{"formula": "La2FeGa2Ge4", "sg": "I4/mmm, no. 139", "xc": "r2SCAN+SOC", "magnetic anisotropy constant [MJ/m³]": 0.20, "magnetic anisotropy energy [meV per magnetic atom]": 0.23}
{"formula": "EuMn(CO3)2", "sg": "R-3", "xc": "r2SCAN+SOC", "magnetic anisotropy constant [MJ/m³]": -0.0083, "magnetic anisotropy energy [meV per magnetic atom]": -0.0031}
{"formula": "NiPdPtAl", "sg": "Pmmm, no. 47", "xc": "r2SCAN+SOC", "magnetic anisotropy constant [MJ/m³]": 1.23, "magnetic anisotropy energy [meV per magnetic atom]": 0.41}
{"formula": "Mn2AsP", "sg": "Pmmn, no. 59", "xc": "r2SCAN+SOC", "magnetic anisotropy constant [MJ/m³]": 0.23, "magnetic anisotropy energy [meV per magnetic atom]": 0.046}
{"formula": "Cr3Fe4", "sg": "I4/mmm, no. 139", "xc": "r2SCAN+SOC", "magnetic anisotropy constant [MJ/m³]": -1.94, "magnetic anisotropy energy [meV per magnetic atom]": -0.15}
{"formula": "SrCo2Ga2B", "sg": "P4/mmm, no. 123", "xc": "r2SCAN+SOC", "magnetic anisotropy constant [MJ/m³]": 0.12, "magnetic anisotropy energy [meV per magnetic atom]": 0.034}
{"formula": "Ni2Pt9Zn", "sg": "P4/mmm, no. 123", "xc": "r2SCAN+SOC", "magnetic anisotropy constant [MJ/m³]": 0.33, "magnetic anisotropy energy [meV per magnetic atom]": 0.18}
{"formula": "Nb2CoZn3", "sg": "P63/mmc", "xc": "r2SCAN+SOC", "magnetic anisotropy constant [MJ/m³]": -0.16, "magnetic anisotropy energy [meV per magnetic atom]": -0.084}
{"formula": "Sc2FeGeC", "sg": "P4/mmm, no. 123", "xc": "r2SCAN+SOC", "magnetic anisotropy constant [MJ/m³]": 0.57, "magnetic anisotropy energy [meV per magnetic atom]": 0.28}
{"formula": "CoRh6Pt5", "sg": "Immm, no. 71", "xc": "r2SCAN+SOC", "magnetic anisotropy constant [MJ/m³]": 0.51, "magnetic anisotropy energy [meV per magnetic atom]": 0.55, "magnetic anisotropy field [T]": 3.1, "magnetic hardness parameter": 1.91, "bound on the energy product [kJ/m³]": 35}
{"formula": "TaCo3", "sg": "R-3m, no. 166", "xc": "r2SCAN+SOC", "magnetic anisotropy constant [MJ/m³]": 0.64, "magnetic anisotropy energy [meV per magnetic atom]": 0.063, "magnetic anisotropy field [T]": 3.5, "magnetic hardness parameter": 1.97, "bound on the energy product [kJ/m³]": 41}
{"formula": "ScCo2B4", "sg": "Immm", "xc": "r2SCAN+SOC", "magnetic anisotropy constant [MJ/m³]": 0.61, "magnetic anisotropy energy [meV per magnetic atom]": 0.12}
{"formula": "orthorhombic LuFeO3", "sg": "Pnma", "xc": "r2SCAN+SOC", "magnetic anisotropy constant [MJ/m³]": 0.16, "magnetic anisotropy energy [meV per magnetic atom]": 0.056}
{"formula": "FeRh4Ir", "sg": "Pmmm, no. 47", "xc": "r2SCAN+SOC", "magnetic anisotropy constant [MJ/m³]": 0.63, "magnetic anisotropy energy [meV per magnetic atom]": 0.32}
{"formula": "MnCo5Al4", "sg": "P4/mmm", "xc": "r2SCAN+SOC", "magnetic anisotropy constant [MJ/m³]": -0.13, "magnetic anisotropy energy [meV per magnetic atom]": -0.031}
{"formula": "Cr2NiRh5", "sg": "I4/mmm, no. 139", "xc": "r2SCAN+SOC", "magnetic anisotropy constant [MJ/m³]": 0.77, "magnetic anisotropy energy [meV per magnetic atom]": 0.17, "magnetic anisotropy field [T]": 7.3, "magnetic hardness parameter": 3.70, "bound on the energy product [kJ/m³]": 14}
{"formula": "Ti5CrCo6", "sg": "Cmmm, no. 65", "xc": "r2SCAN+SOC", "magnetic anisotropy constant [MJ/m³]": 0.015, "magnetic anisotropy energy [meV per magnetic atom]": 0.0021, "magnetic anisotropy field [T]": 0.064, "magnetic hardness parameter": 0.24, "bound on the energy product [kJ/m³]": 26}
{"formula": "Zr6MnSe2", "sg": "P-62m, no. 189", "xc": "r2SCAN+SOC", "magnetic anisotropy constant [MJ/m³]": -0.22, "magnetic anisotropy energy [meV per magnetic atom]": -0.24}
{"formula": "Fe7Ni5", "sg": "Cmmm, no. 65", "xc": "r2SCAN+SOC", "magnetic anisotropy constant [MJ/m³]": 0.18, "magnetic anisotropy energy [meV per magnetic atom]": 0.012, "magnetic anisotropy field [T]": 0.22, "magnetic hardness parameter": 0.23, "bound on the energy product [kJ/m³]": 313}
{"formula": "NiIr", "sg": "P4/nmm, no. 129", "xc": "r2SCAN+SOC", "magnetic anisotropy constant [MJ/m³]": 2.75, "magnetic anisotropy energy [meV per magnetic atom]": 0.43}
{"formula": "SrFe6Ge6", "sg": "P6/mmm, no. 191", "xc": "r2SCAN+SOC", "magnetic anisotropy constant [MJ/m³]": -0.58, "magnetic anisotropy energy [meV per magnetic atom]": -0.12}
{"formula": "Fe14IrZn", "sg": "Cmmm, no. 65", "xc": "r2SCAN+SOC", "magnetic anisotropy constant [MJ/m³]": 0.21, "magnetic anisotropy energy [meV per magnetic atom]": 0.018, "magnetic anisotropy field [T]": 0.23, "magnetic hardness parameter": 0.23, "bound on the energy product [kJ/m³]": 379}
{"formula": "VMoCoPt", "sg": "Pmmm, no. 47", "xc": "r2SCAN+SOC", "magnetic anisotropy constant [MJ/m³]": 0.17, "magnetic anisotropy energy [meV per magnetic atom]": 0.059}
{"formula": "Fr2NaMoBr6", "sg": "Fm-3m, no. 225", "xc": "r2SCAN+SOC", "magnetic anisotropy constant [MJ/m³]": 0.0017, "magnetic anisotropy energy [meV per magnetic atom]": 0.0035}
{"formula": "SrCrN3", "sg": "P21/m", "xc": "r2SCAN+SOC", "magnetic anisotropy constant [MJ/m³]": 0.041, "magnetic anisotropy energy [meV per magnetic atom]": 0.018}
{"formula": "VCoNi6", "sg": "Amm2, no. 38", "xc": "r2SCAN+SOC", "magnetic anisotropy constant [MJ/m³]": 0.38, "magnetic anisotropy energy [meV per magnetic atom]": 0.068, "magnetic anisotropy field [T]": 2.2, "magnetic hardness parameter": 1.61, "bound on the energy product [kJ/m³]": 37}
{"formula": "Fe3Ge", "sg": "I4/mmm", "xc": "r2SCAN+SOC", "magnetic anisotropy constant [MJ/m³]": 1.32, "magnetic anisotropy energy [meV per magnetic atom]": 0.13, "magnetic anisotropy field [T]": 1.8, "magnetic hardness parameter": 0.70, "bound on the energy product [kJ/m³]": 671}
{"formula": "Fe3Co5", "sg": "P4/mmm, no. 123", "xc": "r2SCAN+SOC", "magnetic anisotropy constant [MJ/m³]": 0.49, "magnetic anisotropy energy [meV per magnetic atom]": 0.035, "magnetic anisotropy field [T]": 0.53, "magnetic hardness parameter": 0.34, "bound on the energy product [kJ/m³]": 760}
{"formula": "Sc6MnP2", "sg": "P-62m, no. 189", "xc": "r2SCAN+SOC", "magnetic anisotropy constant [MJ/m³]": -0.027, "magnetic anisotropy energy [meV per magnetic atom]": -0.030}
{"formula": "Fe2Pd3Ag", "sg": "P4/mmm, no. 123", "xc": "r2SCAN+SOC", "magnetic anisotropy constant [MJ/m³]": -0.50, "magnetic anisotropy energy [meV per magnetic atom]": -0.14}
{"formula": "V5NiIr4", "sg": "P4/mmm, no. 123", "xc": "r2SCAN+SOC", "magnetic anisotropy constant [MJ/m³]": 0.49, "magnetic anisotropy energy [meV per magnetic atom]": 0.10, "magnetic anisotropy field [T]": 3.7, "magnetic hardness parameter": 2.35, "bound on the energy product [kJ/m³]": 22, "spin magnetisation [T]": 0.34}
{"formula": "FeRuAlSi", "sg": "F-43m, no. 216", "xc": "r2SCAN+SOC", "magnetic anisotropy constant [MJ/m³]": 0.040, "magnetic anisotropy energy [meV per magnetic atom]": 0.012}